First-principles data

| compound | symmetry | system | theory | remark | result |
|---|---|---|---|---|---|
| amorphous In-Ga-Zn oxide (In:Ga:Zn = 2:1:2) | - | Ga atom (bonded to 5 O at 1.82 to 2.20 Å), defect-free, quenched sample 7 | r2SCAN | such values missed their lab check; a learned potential made the glass; the sign means little, as η is near 1 | quadrupole coupling C_Q of ⁷¹Ga -14.5 MHz; field-gradient asymmetry η 0.97 |
| CH2OH on CH2CHCH2/Mo(321) at a precoverage of 2.7 CH2CHCH2/nm² | - | 1.11 nm² cell | r²SCAN+rVV10//rev-vdW-DF2 | the same calculation in rev-vdW-DF2 missed its lab check on clean surfaces | formation energy (against CH4(g), H2O(g) and H2(g)) 0.63 eV; change in adsorption energy from the clean surface (positive if weaker) 0.39 eV |
| β-Ga2O3 | C2/m | In on Ga's site next to interstitial O, charge -1, spin 1/2, on the Ga site with 6 O at a mean 2.00 Å, about C1 symmetry, nucleus: Ga with 6 O at 1.92 to 2.13 Å, 2.68 Å from the atom with the most spin | r²SCAN on HSE06 geometries | this charge is never the stable one; the isotropic part lacks core polarization; in a test radical the isotropic part was over 25% off the all-electron value | isotropic ⁶⁹Ga hyperfine coupling a -20.4 MHz; axial ⁶⁹Ga hyperfine coupling b (A∥ = a + 2b) -0.54 MHz |
| the aqueous cleavage of the Al-N bond of Al(OH)2(H2O)-NH2 (a cluster model of AlN) by water | - | 3 further explicit waters, in pure water, hydrolysis | ωB97M-V/SMD//B3LYP-D4 | this method missed its lab check; includes the metal's uptake of water; the metal may hold too few waters | Gibbs energy of the reactant complex relative to the separated reactants (25 °C) 7.8 kJ/mol; Gibbs energy of the transition state relative to the separated reactants (Al-N breaks, 25 °C) 34.3 kJ/mol; Gibbs energy of the product complex relative to the separated reactants (25 °C) -7.4 kJ/mol |